| Compound | Symmetry | Case | Theory | WF [eV] |
|---|---|---|---|---|
| Mo2RuCu | #99 | (110) slab, 6.7 Å thin film | r2SCAN | 5.00 |
| PdIn2 | Fm-3m | (111) surface, 14.7 Å film | r2SCAN | 4.16 |